Computed values

orthorhombic CuIn3P2Te2 [Fmm2] was studied in the study of doping limits (r2SCAN, against HSE06's band edges), where its p-type doping limit above the valence-band top equals 0.54 eV, its n-type doping limit below the conduction-band bottom equals -0.04 eV and its lower doping limit equals -0.04 eV.
Within r2SCAN+U, rhombohedral Fe2MgO24P6SrTi2 [R3] is found to have a volume of 12.7 Å³ per atom.
Within r2SCAN+rVV10, orthorhombic CFe2SiTh [Cmcm] is found to have a largest atomic moment of 2.24 μB, a magnetisation of 0.00 T, a size of the spin polarisation at Fermi level of 0.00 % and a lead of parallel spins over the best other order of -148 meV per magnetic atom.
orthorhombic La3Ni4Si4 [Immm] was studied in r2SCAN meta-GGA, where its mean surface energy of the equilibrium shape equals 1.18 J/m², its share of the equilibrium shape on its main form of face equals 61 %, its flatness of the equilibrium shape equals 1.07, its elongation of the equilibrium shape equals 1.01, its sphericity of the equilibrium shape equals 0.92 and its formation energy of a 5 nm particle equals -0.580 eV per atom.